* α-iron: SCAN Debye temperature from elastic constants 258.7 K; vs observed: Debye temperature = 467 K (bulk Fe, approximate value)
* ZnBa3P2S in P4/mmm, at 1 GPa: DFT (r2SCAN) calculated direct band gap 0.986 eV
* TiSiO4 (titanium orthosilicate) in C2, +0.5% biaxial strain in the (001) plane: HSEsol calculated direct band gap 5.467 eV
* ordered Mg0.375Zn0.625Te in Pm: PET-MAD-S 1.6 (machine-learned potential) Debye temperature from elastic constants 207.7 K
* c-boron arsenide, -2.4% biaxial strain in the (001) plane: DFT (PBE) lowest zone-center optical phonon frequency (negative if imaginary) 703.7 cm^-1
* Sc3GaO6 in R-3, at 12 GPa: hybrid DFT (HSE06) calculated E_gap 6.16 eV
* NbTi2N3 in P-3m1, +2.4% biaxial strain in the (0001) plane, other dimensions held: DFT (PBE) N(E) within ~0.2 eV of E_F 0.462 states/eV per atom
* GaB3N3P in Cm: PBE+D3(BJ) (remark: doubtful) directionally averaged hole effective mass (harmonic mean) 0.727 m_e
* sinoite (disilicon dinitride oxide), +2.4% biaxial strain in the (010) plane: PBE0@PBE calculated E_gap 6.81 eV
* GaAlO3 in Pmn21, +0.5% biaxial strain in the (001) plane: MACE-MPA-0 (machine-learned potential) E(ε) − E(0) 0.382 meV per atom, average in-plane normal stress (+ tensile, − compressive) 0.832 GPa
* B4PN3 in P-43m: B3LYP calculated E_gap 3.49 eV
* CdSnO3 (cadmium metastannate) in Cm: mBJ average electron effective mass 0.27 m_e
* TlGeI3 in Pm-3m: DFT (PBEsol) compression modulus 23 GPa
* InGaS3 in Cm, on the lattice of InGaSe3: DFT (PBE) (remark: doubtful) directionally averaged hole effective mass (harmonic mean) 1.448 m_e
* NbTaO5 in Pm: DFT (PBE) (remark: doubtful) directionally averaged hole effective mass (harmonic mean) 2.266 m_e
* GaScO3 in R3c: PBE0 calculated E_gap 6.03 eV
* ordered AlAs0.5Sb0.5 in P4/mmm: MS2 N(E) within ~0.2 eV of E_F 0.509 states/eV per atom, mean carrier speed at the Fermi energy 6.372 10⁵ m/s
* Ni11Ge2Te4 in P4mm, -1% biaxial strain in the (001) plane: rVV10 cell volume per atom 15.8 Å^3/atom
* baddeleyite-type titanium dioxide in P21/c, -1% biaxial strain in the (010) plane: DFT (PBEsol) average electron effective mass 1.50 m_e; vs observed: unstrained TiO2 (anatase, I41/amd): electron mass = 1 m_e (smallest effective mass, slightly oxygen-deficient)
* ordered Mg0.8Zn0.2O in Immm: DFT (LDA) E_f -2.78 eV atom⁻¹
* Cd2Si2As3I3 in Cm, on the lattice of Cd2Si2As3Br3: rev-vdW-DF2 calculated E_gap 0.00 eV
* ZnMg2O3 in P-3m1, +1.5% biaxial strain in the (0001) plane: GW (G₀W₀@PBE) calculated E_gap 4.88 eV
* SrLa2P2Cl2 in Cc: DFT (PBEsol) length of lattice vector a 9.107 Å, lattice parameter b 12.62 Å, cell parameter along the c axis 7.448 Å, calculated density 4.621 g/cm^3, mean nearest-neighbour (NN) spacing 2.871 Å, conventional unit-cell parameter β 123.2 degrees
* ordered Sn1.5Si0.5Pb3 in R3m: PET-OMAD-S (machine-learned potential) lowest zone-center optical phonon frequency (negative if imaginary) 14.66 cm^-1